Compound  Symmetry  Case  Method  Remark  Step formation energy per period [meV]  Step formation energy per length [meV/Å]
titanium mononitride  Fm-3m, no. 225  [010] step on the (100) surface, no reconstruction, monolayer-high, from the (301) vicinal surface with 6.3 Å wide terraces  LDA on rescaled PBEsol geometries  the same calculation in r2SCAN+rVV10 missed its lab check  1146  274.1
ruthenium metal  P63/mmc, no. 194  A-B-A-B sequence of close-packed steps on the (0001)-oriented surface, average of the two alternating single-layer steps on the unreconstructed stepped (01-14) surface with 4.7 Å wide terraces  DFT (PBEsol)  the same calculation in r2SCAN+rVV10 missed its lab check  638  237.5